Simulation summary

* trigonal RbAgI<sub>2</sub> (space group P-3m1), at 4 GPa: PBEsol volume 31.3 Å³/atom
* monoclinic Sb<sub>3</sub>V<sub>3</sub>N<sub>8</sub> (space group Pm): PBE computed smallest direct gap 0.770 eV